DFT results

Formula	Space group	Case	Theory	Remark	Result
Ba3SrAu2O	C2/m	-	TASK	-	near-Fermi-level density of states (DOS, window half-width ≈ 0.2 eV) 0.703 states/eV per atom
V2FeIr3	Cmmm	-	PBEsol+SOC	doubtful	near-Fermi-level density of states (DOS, window half-width ≈ 0.2 eV) 0.768 states/eV per atom; largest local magnetic moment (spin contribution) 1.888 μB; maximum on-site orbital magnetic moment (absolute value) 0.044 μB
Zr8OsRu	P-1	-0.8% uniaxial strain along [001]	HISS	-	near-Fermi-level density of states (DOS, window half-width ≈ 0.2 eV) 0.831 states/eV per atom
Mn2Fe3Co2	Cm	+3.6% shear strain between [010] and [001]	DFT-PBEsol	-	near-Fermi-level density of states (DOS, window half-width ≈ 0.2 eV) 1.504 states/eV per atom; near-E_F spin polarization 13.23 %; largest local magnetic moment (spin contribution) 2.259 μB; strain energy 3.615 meV/atom; τ_shear 2.977 GPa